Calculated properties

A Ca-on-Bi substitution in BiSbTe3 (space group P2/m, #10) (an ordered alloy) was studied in HSE, where its distance from the Ca atom to its nearest neighbour, Te (charge -1) equals 3.14 Å and its displacement of the Ca atom from the lattice site (charge -1) equals 0.10 Å.